Calculated properties

Q: What does r²SCAN+rVV10 give for CsHgI3 in P21/c?
A: The volume is 44.0 Å^3/atom.